Calculated properties

Formula & System & Method & Remark & Vertical charge transition level above the VBM of amorphous ZrO$_2$ (charge +1 → +2) [eV] & ΔQ between the relaxed geometries of charge states +2 and +1 [amu^½ Å] \\
\hline
near-interface oxygen vacancy in a-ZrO$_2$/a-SiO$_2$ & distance to interface 2 = 1.3 Å, in a-ZrO$_2$, Zr coordination number 3 & HSE06 & one site in one model; one charge is only metastable; the glass itself may hold the carrier; the defect moves or rebonds away from this site; a nearby site is lower; a lower state of another sort isn't counted; a lower structure may be missing; this method missed its lab check; includes rebonding & 2.25 & 17.0 \\